Relaxed structures from a DFT study of interstitial Li at the threading edge (a-type) dislocation in AlN (P63mc)

They can include metastable forms and reference structures, such as a clean host or a free molecule. Learned potentials proposed many of the starting structures, and made any amorphous part.

The defect in the dipole's cell (Al340LiN340, charge -1), relaxed in r2SCAN:
681
Lattice="26.4386 0 -0.0002 1.6211 26.9622 -0.0001 0 0 9.9566" pbc="T T T"
Al 22.211 16.194 -0.001
Al 20.984 19.015 0.01
Al 18.054 19.363 0.008
Al 18.721 24.699 0.002
Al 19.833 22.076 0.054
N 8.989 9.066 1.825
N 25.112 16.378 1.848
N 23.619 18.921 1.768
N 20.895 19.1 1.822
N 24.37 21.873 1.802
N 19.878 21.985 1.849
N 22.174 0.14 1.901
N 18.902 0.181 1.905
N 25.492 0.271 1.896
N 2.376 0.446 1.895
N 15.567 0.388 1.905
N 5.687 0.616 1.899
N 12.249 0.589 1.903
N 8.968 0.686 1.903
N 20.558 2.817 1.899
N 23.79 2.828 1.898
N 0.631 2.944 1.897
N 17.314 2.903 1.903
N 3.948 3.117 1.899
N 14.007 3.092 1.905
N 7.306 3.322 1.903
N 10.652 3.315 1.906
N 19.003 5.521 1.898
N 22.178 5.481 1.895
N 25.364 5.522 1.896
N 15.799 5.644 1.904
N 2.154 5.651 1.9
N 5.452 5.869 1.908
N 12.513 5.868 1.912
N 8.98 6.258 1.937
N 20.658 8.193 1.888
N 23.72 8.186 1.886
N 17.619 8.292 1.889
N 26.774 8.274 1.886
N 3.339 8.46 1.883
N 14.633 8.475 1.886
N 6.217 8.751 1.86
N 11.762 8.757 1.862
N 22.195 10.889 1.878
N 25.181 10.937 1.877
N 19.217 10.967 1.881
N 1.693 11.111 1.878
N 16.28 11.152 1.883
N 4.596 11.366 1.874
N 13.379 11.384 1.878
N 7.491 11.619 1.861
N 10.485 11.624 1.863
N 20.726 13.625 1.87
N 23.679 13.595 1.866
N 17.814 13.832 1.879
N 26.606 13.761 1.87
N 3.069 14.016 1.876
N 14.903 14.049 1.882
N 5.995 14.231 1.873
N 11.979 14.244 1.876
N 8.987 14.308 1.873
N 22.21 16.247 1.86
N 19.327 16.493 1.868
N 1.55 16.674 1.872
N 16.421 16.723 1.883
N 4.488 16.874 1.876
N 13.48 16.898 1.882
N 7.478 16.98 1.878
N 10.49 16.988 1.88
N 26.401 19.325 1.865
N 18.009 19.384 1.883
N 2.911 19.515 1.873
N 5.926 19.634 1.88
N 15.045 19.553 1.884
N 8.976 19.683 1.884
N 12.026 19.655 1.885
N 27.523 22.088 1.861
N 4.234 22.233 1.882
N 16.785 22.158 1.877
N 7.388 22.326 1.888
N 10.533 22.346 1.891
N 13.667 22.287 1.891
N 22.157 24.37 1.913
N 25.563 24.556 1.893
N 18.718 24.661 1.91
N 2.452 24.751 1.889
N 5.723 24.904 1.892
N 15.418 24.854 1.9
N 8.958 24.989 1.896
N 12.178 24.973 1.898
Al 18.924 1.992 2.479
Al 22.17 1.952 2.477
Al 25.452 2.063 2.477
Al 2.323 2.233 2.478
Al 15.625 2.178 2.483
Al 5.656 2.414 2.479
Al 12.297 2.388 2.482
Al 8.977 2.496 2.48
Al 20.58 4.616 2.481
Al 23.776 4.627 2.48
Al 0.565 4.734 2.481
Al 17.377 4.702 2.483
Al 3.841 4.901 2.484
Al 14.117 4.88 2.487
Al 7.204 5.109 2.504
Al 10.764 5.102 2.506
Al 19.106 7.319 2.485
Al 22.186 7.277 2.483
Al 25.274 7.318 2.483
Al 1.907 7.44 2.486
Al 16.056 7.439 2.488
Al 4.909 7.631 2.489
Al 13.068 7.633 2.49
Al 7.736 7.935 2.495
Al 10.246 7.94 2.498
Al 20.684 9.986 2.483
Al 23.701 9.977 2.481
Al 17.694 10.091 2.485
Al 26.706 10.068 2.482
Al 3.227 10.256 2.481
Al 14.751 10.277 2.484
Al 6.127 10.524 2.478
Al 11.853 10.533 2.48
Al 8.99 10.763 2.478
Al 22.193 12.671 2.478
Al 25.182 12.721 2.477
Al 19.218 12.757 2.481
Al 1.687 12.904 2.477
Al 16.297 12.954 2.482
Al 4.595 13.154 2.478
Al 13.386 13.174 2.482
Al 7.509 13.369 2.482
Al 10.47 13.374 2.483
Al 20.705 15.401 2.477
Al 23.689 15.363 2.472
Al 26.621 15.543 2.47
Al 17.816 15.632 2.484
Al 3.075 15.809 2.475
Al 14.905 15.845 2.483
Al 6.009 16.005 2.48
Al 11.967 16.019 2.484
Al 8.987 16.078 2.482
Al 22.18 18 2.474
Al 25.097 18.135 2.459
Al 19.393 18.294 2.49
Al 1.496 18.469 2.47
Al 16.484 18.521 2.487
Al 4.449 18.658 2.476
Al 13.514 18.685 2.483
Al 7.463 18.76 2.479
Al 10.497 18.769 2.481
Al 23.373 20.539 2.494
Al 26.068 21.099 2.459
Al 18.283 21.171 2.481
Al 2.705 21.292 2.464
Al 15.197 21.338 2.482
Al 5.836 21.417 2.472
Al 12.087 21.44 2.479
Al 8.967 21.467 2.477
Al 23.94 23.621 2.46
Al 20.333 23.655 2.498
Al 17.013 23.927 2.479
Al 27.288 23.856 2.461
Al 4.125 24.014 2.469
Al 7.359 24.113 2.474
Al 10.564 24.134 2.477
Al 13.77 24.072 2.478
Al 22.15 26.221 2.474
Al 25.484 26.348 2.471
Al 18.81 26.434 2.488
Al 2.375 26.532 2.472
Al 15.489 26.641 2.48
Al 5.685 26.694 2.474
Al 8.961 26.786 2.476
Al 12.212 26.769 2.478
Li 20.862 20.723 2.838
N 23.131 20.626 4.242
N 7.704 7.847 4.347
N 10.276 7.847 4.349
N 8.99 10.732 4.334
N 23.688 15.35 4.345
N 22.135 17.987 4.335
N 25.07 18.135 4.329
N 18.92 2.014 4.391
N 22.173 1.974 4.389
N 25.455 2.091 4.386
N 15.624 2.201 4.393
N 2.325 2.263 4.387
N 5.66 2.442 4.393
N 12.291 2.417 4.396
N 8.976 2.52 4.395
N 20.582 4.628 4.385
N 23.777 4.642 4.384
N 17.379 4.716 4.388
N 0.563 4.753 4.384
N 3.837 4.924 4.389
N 14.121 4.899 4.393
N 7.218 5.142 4.397
N 10.745 5.136 4.4
N 19.111 7.314 4.377
N 22.187 7.276 4.376
N 25.271 7.318 4.375
N 1.893 7.434 4.373
N 16.07 7.427 4.377
N 4.878 7.607 4.367
N 13.099 7.605 4.37
N 20.682 9.973 4.371
N 23.703 9.967 4.369
N 17.688 10.071 4.373
N 26.712 10.056 4.369
N 3.233 10.236 4.368
N 14.745 10.253 4.373
N 6.132 10.495 4.358
N 11.848 10.502 4.361
N 19.204 12.73 4.367
N 22.193 12.654 4.362
N 25.191 12.706 4.361
N 1.702 12.884 4.365
N 16.28 12.926 4.373
N 4.61 13.131 4.365
N 13.37 13.149 4.369
N 7.517 13.348 4.356
N 10.462 13.352 4.358
N 20.688 15.366 4.352
N 26.63 15.527 4.355
N 17.796 15.596 4.373
N 3.088 15.787 4.364
N 14.888 15.82 4.373
N 6.017 15.989 4.364
N 11.955 16.001 4.368
N 8.986 16.064 4.365
N 19.349 18.237 4.373
N 1.49 18.449 4.357
N 16.461 18.498 4.375
N 4.448 18.648 4.368
N 13.501 18.672 4.376
N 7.462 18.754 4.371
N 10.491 18.761 4.374
N 26.019 21.099 4.375
N 18.217 21.164 4.371
N 2.693 21.295 4.376
N 15.176 21.342 4.387
N 5.831 21.422 4.378
N 12.079 21.444 4.382
N 8.962 21.472 4.38
N 23.931 23.643 4.385
N 20.373 23.656 4.406
N 27.283 23.875 4.379
N 4.123 24.034 4.381
N 17.009 23.953 4.395
N 7.358 24.13 4.383
N 10.562 24.15 4.386
N 13.766 24.091 4.389
N 22.149 26.248 4.394
N 18.813 26.448 4.399
N 25.486 26.378 4.386
N 2.377 26.563 4.384
N 5.688 26.721 4.387
N 15.484 26.671 4.393
N 8.961 26.808 4.389
N 12.208 26.793 4.391
Al 5.439 5.878 4.944
Al 12.529 5.873 4.946
Al 8.986 6.313 4.865
Al 8.99 9.007 4.947
Al 22.184 16.261 4.944
Al 23.537 18.974 4.946
Al 26.365 19.302 4.95
Al 18.895 0.195 4.965
Al 22.17 0.158 4.96
Al 25.489 0.295 4.963
Al 15.574 0.396 4.969
Al 2.375 0.473 4.965
Al 5.689 0.638 4.965
Al 12.252 0.607 4.968
Al 8.97 0.703 4.965
Al 20.556 2.83 4.966
Al 23.79 2.847 4.963
Al 17.314 2.92 4.966
Al 0.629 2.968 4.964
Al 3.946 3.143 4.963
Al 14.011 3.11 4.965
Al 7.306 3.347 4.958
Al 10.654 3.337 4.959
Al 19.007 5.528 4.966
Al 22.178 5.489 4.966
Al 25.359 5.534 4.964
Al 2.143 5.664 4.96
Al 15.81 5.651 4.963
Al 20.659 8.191 4.969
Al 23.718 8.186 4.968
Al 17.622 8.284 4.971
Al 26.77 8.272 4.968
Al 3.332 8.448 4.969
Al 14.641 8.459 4.971
Al 6.221 8.717 4.96
Al 11.759 8.721 4.962
Al 22.194 10.883 4.97
Al 25.184 10.931 4.968
Al 19.211 10.955 4.971
Al 1.7 11.098 4.968
Al 16.272 11.134 4.971
Al 4.608 11.345 4.967
Al 13.369 11.362 4.969
Al 7.503 11.591 4.966
Al 10.476 11.595 4.967
Al 20.716 13.616 4.969
Al 23.677 13.595 4.965
Al 17.802 13.814 4.971
Al 26.614 13.751 4.965
Al 3.083 13.996 4.965
Al 14.892 14.03 4.97
Al 6.008 14.212 4.968
Al 11.968 14.225 4.971
Al 8.989 14.293 4.968
Al 25.1 16.382 4.959
Al 19.324 16.485 4.974
Al 1.553 16.655 4.961
Al 16.42 16.708 4.97
Al 4.493 16.858 4.967
Al 13.476 16.883 4.973
Al 7.481 16.97 4.97
Al 10.489 16.977 4.972
Al 20.849 19.256 5.003
Al 18.023 19.376 4.961
Al 2.893 19.501 4.966
Al 15.051 19.544 4.976
Al 5.92 19.629 4.969
Al 12.028 19.649 4.974
Al 8.975 19.679 4.971
Al 24.263 21.84 4.97
Al 27.49 22.086 4.972
Al 4.222 22.24 4.967
Al 16.798 22.158 4.988
Al 7.385 22.333 4.969
Al 13.67 22.291 4.975
Al 10.534 22.351 4.971
Al 22.125 24.389 4.956
Al 18.751 24.62 4.976
Al 25.547 24.572 4.957
Al 2.443 24.772 4.963
Al 5.721 24.923 4.965
Al 15.428 24.867 4.972
Al 8.96 25.004 4.967
Al 12.182 24.987 4.969
Al 19.986 21.76 5.057
N 6.217 8.75 6.838
N 11.762 8.758 6.84
N 8.989 9.066 6.803
N 7.491 11.619 6.84
N 10.485 11.624 6.841
N 20.725 13.621 6.848
N 23.682 13.587 6.841
N 26.605 13.764 6.85
N 22.215 16.208 6.804
N 25.105 16.388 6.835
N 23.6 18.974 6.806
N 26.393 19.317 6.831
N 22.173 0.142 6.878
N 18.901 0.188 6.883
N 25.486 0.263 6.876
N 2.373 0.441 6.875
N 15.565 0.39 6.882
N 5.686 0.614 6.878
N 12.25 0.588 6.882
N 8.968 0.685 6.881
N 20.559 2.819 6.877
N 23.791 2.828 6.876
N 0.629 2.941 6.876
N 17.313 2.905 6.881
N 3.947 3.115 6.878
N 14.006 3.093 6.882
N 7.305 3.321 6.882
N 10.652 3.314 6.884
N 19.003 5.522 6.876
N 22.178 5.481 6.873
N 25.364 5.522 6.874
N 2.154 5.65 6.878
N 15.798 5.645 6.882
N 5.451 5.869 6.886
N 12.513 5.868 6.89
N 8.98 6.258 6.915
N 20.658 8.193 6.866
N 23.72 8.185 6.864
N 17.618 8.293 6.868
N 26.774 8.273 6.864
N 3.339 8.46 6.861
N 14.633 8.477 6.865
N 22.196 10.887 6.856
N 25.182 10.935 6.854
N 19.217 10.966 6.859
N 1.692 11.113 6.857
N 16.282 11.156 6.863
N 4.596 11.367 6.853
N 13.379 11.385 6.856
N 17.82 13.843 6.862
N 3.069 14.016 6.854
N 14.906 14.051 6.86
N 5.995 14.232 6.852
N 11.98 14.244 6.854
N 8.987 14.309 6.851
N 19.355 16.526 6.865
N 1.549 16.674 6.85
N 16.43 16.728 6.86
N 4.487 16.874 6.854
N 13.484 16.898 6.86
N 7.478 16.98 6.856
N 10.491 16.988 6.859
N 21.016 19.205 6.911
N 18.042 19.392 6.853
N 2.903 19.512 6.851
N 5.923 19.633 6.859
N 15.059 19.55 6.866
N 8.977 19.682 6.863
N 12.031 19.654 6.865
N 24.138 21.796 6.88
N 19.948 21.98 6.902
N 16.816 22.147 6.888
N 27.452 22.063 6.87
N 4.214 22.227 6.866
N 7.383 22.324 6.868
N 10.533 22.344 6.871
N 13.674 22.284 6.875
N 22.141 24.392 6.885
N 25.538 24.531 6.873
N 2.439 24.739 6.87
N 18.722 24.667 6.884
N 5.718 24.9 6.872
N 15.423 24.85 6.881
N 8.957 24.988 6.875
N 12.179 24.972 6.878
Al 23.694 15.349 7.444
Al 26.617 15.55 7.448
Al 22.218 17.927 7.413
Al 25.076 18.163 7.427
Al 19.466 18.362 7.442
Al 1.482 18.471 7.446
Al 22.684 20.498 7.423
Al 25.908 21.057 7.42
Al 18.386 21.171 7.432
Al 2.666 21.285 7.443
Al 23.878 23.6 7.432
Al 20.337 23.66 7.429
Al 27.262 23.84 7.443
Al 17.031 23.925 7.448
Al 4.116 24.009 7.448
Al 22.147 26.229 7.447
Al 25.473 26.333 7.447
Al 18.809 26.44 7.449
Al 18.924 1.996 7.456
Al 22.171 1.952 7.453
Al 25.449 2.058 7.455
Al 2.321 2.229 7.456
Al 15.624 2.18 7.458
Al 5.655 2.413 7.457
Al 12.297 2.388 7.46
Al 8.977 2.496 7.458
Al 20.581 4.617 7.458
Al 23.776 4.627 7.458
Al 0.564 4.732 7.459
Al 17.377 4.703 7.461
Al 3.84 4.899 7.462
Al 14.116 4.881 7.464
Al 7.203 5.108 7.482
Al 10.764 5.102 7.484
Al 19.106 7.319 7.463
Al 22.186 7.277 7.461
Al 25.274 7.318 7.461
Al 1.907 7.439 7.464
Al 16.056 7.44 7.466
Al 4.909 7.63 7.467
Al 13.068 7.634 7.469
Al 7.736 7.935 7.473
Al 10.246 7.94 7.476
Al 20.684 9.986 7.46
Al 23.701 9.976 7.459
Al 17.694 10.091 7.463
Al 26.707 10.067 7.46
Al 3.227 10.256 7.46
Al 14.753 10.28 7.462
Al 6.128 10.524 7.457
Al 11.854 10.533 7.458
Al 8.99 10.763 7.456
Al 22.195 12.668 7.454
Al 25.184 12.716 7.454
Al 19.218 12.756 7.459
Al 1.686 12.906 7.455
Al 16.301 12.961 7.46
Al 4.595 13.154 7.456
Al 13.388 13.176 7.459
Al 7.509 13.369 7.46
Al 10.471 13.374 7.461
Al 20.713 15.395 7.453
Al 17.832 15.653 7.456
Al 3.074 15.81 7.453
Al 14.913 15.849 7.459
Al 6.008 16.005 7.458
Al 11.97 16.02 7.461
Al 8.988 16.078 7.461
Al 16.515 18.529 7.454
Al 4.443 18.659 7.453
Al 13.524 18.685 7.46
Al 7.462 18.761 7.457
Al 10.5 18.769 7.459
Al 15.216 21.335 7.454
Al 5.826 21.415 7.451
Al 12.092 21.439 7.458
Al 8.965 21.467 7.455
Al 7.356 24.112 7.453
Al 10.565 24.134 7.456
Al 13.775 24.071 7.456
Al 2.369 26.524 7.451
Al 15.492 26.639 7.456
Al 5.683 26.691 7.452
Al 8.96 26.785 7.455
Al 12.212 26.768 7.456
N 4.878 7.607 9.345
N 13.099 7.607 9.348
N 7.704 7.847 9.325
N 10.277 7.848 9.327
N 20.682 9.972 9.349
N 23.704 9.965 9.347
N 26.714 10.052 9.347
N 3.234 10.236 9.347
N 6.132 10.495 9.337
N 11.849 10.503 9.339
N 8.99 10.733 9.312
N 22.195 12.648 9.34
N 19.203 12.729 9.345
N 25.199 12.695 9.339
N 1.704 12.884 9.343
N 16.283 12.932 9.35
N 4.611 13.131 9.343
N 13.371 13.15 9.347
N 7.518 13.348 9.335
N 10.462 13.353 9.336
N 23.706 15.319 9.324
N 20.698 15.356 9.334
N 26.634 15.528 9.332
N 17.807 15.613 9.344
N 3.089 15.788 9.343
N 14.894 15.824 9.35
N 6.018 15.989 9.343
N 11.958 16.002 9.346
N 8.987 16.065 9.344
N 22.218 17.868 9.277
N 25.081 18.14 9.299
N 19.412 18.288 9.329
N 1.486 18.452 9.338
N 4.446 18.648 9.346
N 7.462 18.755 9.349
N 22.755 20.603 9.331
N 25.923 21.069 9.332
N 18.921 2.023 9.369
N 22.174 1.977 9.366
N 25.453 2.088 9.363
N 15.62 2.211 9.37
N 2.324 2.26 9.365
N 5.66 2.441 9.371
N 12.291 2.417 9.375
N 8.977 2.519 9.373
N 20.583 4.631 9.363
N 23.778 4.642 9.362
N 17.379 4.719 9.366
N 0.563 4.752 9.362
N 3.837 4.922 9.367
N 14.119 4.902 9.371
N 7.218 5.141 9.375
N 10.745 5.136 9.378
N 19.111 7.315 9.356
N 22.187 7.277 9.354
N 25.271 7.317 9.353
N 1.894 7.433 9.351
N 16.069 7.428 9.355
N 17.687 10.072 9.351
N 14.746 10.255 9.351
N 16.498 18.506 9.351
N 13.514 18.672 9.353
N 10.496 18.762 9.352
N 18.348 21.149 9.358
N 2.667 21.29 9.35
N 15.212 21.334 9.36
N 5.825 21.421 9.355
N 12.091 21.442 9.36
N 8.964 21.472 9.358
N 23.89 23.641 9.359
N 20.361 23.742 9.373
N 27.264 23.867 9.357
N 4.117 24.031 9.359
N 17.028 23.952 9.372
N 7.357 24.129 9.361
N 10.564 24.148 9.364
N 13.773 24.087 9.367
N 22.149 26.263 9.374
N 25.479 26.37 9.363
N 18.807 26.484 9.369
N 2.373 26.557 9.362
N 5.686 26.719 9.365
N 15.487 26.67 9.371
N 8.961 26.807 9.367
N 12.209 26.791 9.369
Al 8.986 6.313 9.844
Al 18.897 0.21 9.943
Al 22.173 0.164 9.939
Al 25.486 0.291 9.939
Al 15.567 0.414 9.949
Al 2.373 0.47 9.942
Al 5.688 0.636 9.943
Al 12.253 0.607 9.946
Al 8.97 0.702 9.943
Al 20.558 2.834 9.944
Al 23.791 2.848 9.942
Al 17.313 2.924 9.944
Al 0.629 2.966 9.941
Al 3.946 3.141 9.941
Al 14.009 3.114 9.944
Al 7.306 3.346 9.936
Al 10.654 3.337 9.937
Al 19.007 5.529 9.944
Al 22.178 5.49 9.944
Al 25.36 5.534 9.942
Al 2.143 5.663 9.938
Al 15.81 5.653 9.941
Al 5.438 5.877 9.922
Al 12.528 5.875 9.924
Al 20.659 8.191 9.948
Al 23.719 8.184 9.946
Al 17.622 8.285 9.949
Al 26.771 8.27 9.946
Al 3.332 8.448 9.947
Al 14.641 8.461 9.949
Al 6.221 8.716 9.938
Al 11.759 8.722 9.94
Al 8.99 9.007 9.926
Al 22.194 10.879 9.948
Al 25.187 10.925 9.947
Al 1.701 11.098 9.946
Al 16.273 11.137 9.949
Al 4.608 11.345 9.945
Al 13.369 11.363 9.948
Al 7.503 11.591 9.944
Al 10.476 11.596 9.945
Al 20.716 13.605 9.949
Al 23.686 13.574 9.946
Al 17.806 13.821 9.946
Al 26.615 13.75 9.941
Al 3.084 13.996 9.943
Al 14.893 14.031 9.949
Al 6.009 14.212 9.946
Al 11.969 14.225 9.949
Al 8.989 14.294 9.946
Al 25.102 16.379 9.929
Al 19.338 16.487 9.94
Al 1.554 16.655 9.938
Al 4.494 16.859 9.945
Al 7.482 16.97 9.948
Al 10.49 16.977 9.95
Al 23.543 18.961 9.869
Al 26.361 19.3 9.93
Al 2.89 19.501 9.943
Al 5.919 19.629 9.947
Al 8.978 19.679 9.949
Al 24.159 21.809 9.854
Al 27.445 22.072 9.915
Al 4.21 22.237 9.939
Al 16.823 22.152 9.945
Al 7.384 22.332 9.945
Al 10.539 22.349 9.948
Al 22.14 24.42 9.944
Al 25.533 24.561 9.934
Al 2.435 24.764 9.939
Al 5.718 24.92 9.943
Al 15.43 24.866 9.949
Al 8.961 25.002 9.945
Al 12.185 24.984 9.947
Al 19.21 10.954 9.95
Al 16.423 16.709 9.95
Al 13.479 16.883 9.951
Al 15.067 19.538 9.953
Al 12.035 19.648 9.951
Al 13.686 22.286 9.95
